Simulation summary

an As vacancy near the interface of Al2O3 on As-terminated GaAs(001), 9.4 Å into the GaAs from interface 1, the upper As-terminated (001) face of GaAs against Al2O3, at a site bonded to 4 Ga
functional: HISS
remark: one site in one model; the same calculation in HSE06 missed its lab check
+3/+1 CTL relative to the GaAs VBM: 0.13 eV
+1/-1 CTL relative to the GaAs VBM: 0.96 eV